Simulation summary

crystal, case, theory, remark, result
"H/O/TiN(111) with a full O layer on the next-layer N sites and an H:O ratio of 1:3, H sitting on O", "inhibitor layer of 3-hexyne (bound by hexyne + H* → C6H11*), 1.62 nm² cell", r2SCAN+rVV10, this method missed its lab check on layers' densities and losses, "differential adsorption reaction energy per molecule, 0 → 0.6 molecules/nm² (negative = exothermic) -1.43 eV"
monoclinic HfO2(001) after amination to coverages of 3.8 nm⁻² bridging NH2 and 3.8 nm⁻² bridging OH, "reaction N-H* + MoCl5 → N-MoCl4* + HCl, 1.06 nm² cell", optB88-vdW//r2SCAN+rVV10, r2SCAN+rVV10 missed its lab check on barriers; other bonds change too; the adsorbed molecule has a nearly broken bond; the slab has a lower form, surface reaction barrier starting from the adsorbed state 0.91 eV
clean W(110), "reaction Ta(NMe2)5 → Ta(NMe2)4* + NMe2* (Ta(NMe2)5 = pentakis(dimethylamido)tantalum) at a full inhibitor layer of butanethiol (bound by BuSH → C4H9S* + ½ H2; 6.1 per nm²), less one molecule per cell,, 1.48 nm² cell, gas at 10 Pa", transition-state theory on r2SCAN+rVV10, "not checked against measurements; from a constrained structure, not a true saddle; the final products' energy is unknown; the inhibitors move aside, over an unknown barrier; the reference layer relaxed to a lower form; with estimated vibrations", "log10 of the net turnover frequency in s⁻¹ at 150 °C, neglecting competing reactions -88.5; log10 of the net turnover frequency in s⁻¹ at 250 °C, neglecting competing reactions -72.8; log10 of the net turnover frequency in s⁻¹ at 350 °C, neglecting competing reactions -62.1"
clean Ru(0001), "reaction HfCp2Me2 → C12H15Hf* + H* (by C-H scission; HfCp2Me2 = bis(cyclopentadienyl)dimethylhafnium) at a full inhibitor layer of acetylacetone (enol) (bound by Hacac → C5H7O2* + ½ H2; 2.5 per nm²), less one molecule per cell,, 1.57 nm² cell", r2SCAN+rVV10, -, TS bond length of the reacting C–H pair 1.53 Å; TS bond length of the reacting H–Ru pair 1.64 Å; TS bond length of the reacting C–Ru pair 2.09 Å
α-cristobalite SiO2(101) surface with 4.9 NH2 groups per nm², "reaction N-H* + HfCp(NMe2)3 → N-Hf(C5H5)(NMe2)2* + HNMe2 (HfCp(NMe2)3 = (cyclopentadienyl)tris(dimethylamido)hafnium), 1.63 nm² cell", optB88-vdW//r2SCAN+rVV10, "r2SCAN+rVV10 missed its lab check on barriers; the slab has a lower form; the surface is metastable, as it has a lower form", surface reaction barrier starting from the adsorbed state 0.62 eV; apparent barrier (transition state vs. separated reactants) -0.47 eV